| Compound | Symmetry | Method | Result |
|---|---|---|---|
| 1T-vanadium(IV) selenide | - | rVV10+SOC | DOS near EF (about ±0.4 eV) 0.721 states/eV per atom; maximum spin magnetic moment on a single atom 0.832 Bohr magnetons; largest absolute orbital contribution to an atom's magnetic moment 0.013 Bohr magnetons |
| AlMoSr2O6 | Fm-3m, No. 225 | LDA | DOS near EF (about ±0.4 eV) 0.408 states/eV per atom; spin polarization near the Fermi level 25.23 %; maximum spin magnetic moment on a single atom 0.511 Bohr magnetons |